{"compound": "Cu", "space_group": "Fm-3m", "system": "Mn-P pair (Mn on Cu's site and P on Cu's site), 108-site supercell, 2.56 Å apart, on lattice sites 2.53 Å apart, sharing 4 host neighbours", "method": "r²SCAN", "atomic magnetic moment of manganese [μ_B]": 3.86, "atomic magnetic moment of phosphorus [μ_B]": 0.01}